Q: What does MACE-MPA-0 (machine-learned potential) give for K2TaNbO6 in P4/mmm?
A: The enthalpy of formation is -2.70 eV/atom.